{"compound": "polar orthorhombic HfO2", "space_group": "Pca2_1", "system": "Zr(Hf)–N(O) center, net charge +3, oxygen site of coordination number 3, defect symmetry C1", "method": "HSE06 at r2SCAN's lattice", "average distance between the defect N atom and 2 neighboring O atoms [Å]": 1.427}
{"compound": "wurtzite ZnO", "space_group": "P63mc", "system": "N on O's site next to Na on Zn's site, charge +4, C1 symmetry", "method": "HSE06 at r2SCAN's lattice", "remark": "further local modes may be missing", "average distance between the defect N atom and 2 neighboring O atoms [Å]": 1.241}